## tetragonal KBaNb5O9 (space group P4mm, no. 99), (001) facet, slab: large
r2SCAN results
E_ads(H) from r2SCAN: 0.21 eV
E_ads(S) from r2SCAN: -0.90 eV
r²SCAN adsorption energy difference ΔE_H* − ΔE_S*: 1.11 eV

## orthorhombic Ti2GeSi3 (space group Amm2, no. 38), (001) facet
r2SCAN results
E_ads(H) from r2SCAN: -0.25 eV
adsorption energy of CO calculated with the r²SCAN functional: -1.06 eV
E_ads(H) − E_ads(CO) (r²SCAN): 0.81 eV

## rhombohedral Ni4Ga2Ge5 (space group R-3m, no. 166), slab: large
r2SCAN results
remark: −0.01 eV on another face
E_ads(H) from r2SCAN: -0.28 eV

## orthorhombic CuAu6Al2 (space group Fmmm, no. 69), (010) facet
r2SCAN results
E_ads(H) from r2SCAN: 0.27 eV
adsorption energy of CO calculated with the r²SCAN functional: -0.46 eV
E_ads(H) − E_ads(CO) (r²SCAN): 0.73 eV

## cubic CaPd2Sn (space group Fm-3m, no. 225), (110) facet, slab: large
r2SCAN results
E_ads(H) from r2SCAN: -0.37 eV
adsorption energy of CO calculated with the r²SCAN functional: -1.29 eV
E_ads(H) − E_ads(CO) (r²SCAN): 0.93 eV

## tetragonal Ta2Fe2Ru3 (space group I4/mmm, no. 139), (001) facet, slab: large
r2SCAN results
E_ads(H) from r2SCAN: -0.61 eV

## orthorhombic Cu4ZnAl (space group Pmmn, no. 59), (001) facet
r2SCAN results
E_ads(H) from r2SCAN: -0.14 eV
adsorption energy of CH3 calculated with the r²SCAN functional: 1.17 eV
E_ads(H) − E_ads(CH3) (r²SCAN): -1.31 eV

## orthorhombic NiP (space group Pbca, no. 61), (010) facet
r2SCAN results
E_ads(H) from r2SCAN: -0.29 eV
adsorption energy of CH3 calculated with the r²SCAN functional: 0.05 eV
E_ads(H) − E_ads(CH3) (r²SCAN): -0.34 eV

## Ni2NbIn (space group Fm-3m), (110) surface, slab: large
r2SCAN results
E_ads(H) from r2SCAN: -1.00 eV
E_ads(N) from r2SCAN: -1.92 eV
r²SCAN adsorption energy difference ΔE_H* − ΔE_N*: 0.92 eV

## trigonal Pt3Au (space group P-3m1, no. 164), (0001) facet, slab: large
r2SCAN results
E_ads(H) from r2SCAN: -0.54 eV
E_ads(S) from r2SCAN: -0.78 eV
r²SCAN adsorption energy difference ΔE_H* − ΔE_S*: 0.24 eV

## monoclinic Pd4AsSe7 (space group P21, no. 4), (010) facet, slab: large
r2SCAN results
E_ads(H) from r2SCAN: -0.23 eV
E_ads(S) from r2SCAN: 0.30 eV
r²SCAN adsorption energy difference ΔE_H* − ΔE_S*: -0.54 eV

## C40 NbSi2, slab: large
r2SCAN results
remark: −0.14 eV and −0.15 eV on other faces
E_ads(H) from r2SCAN: -0.38 eV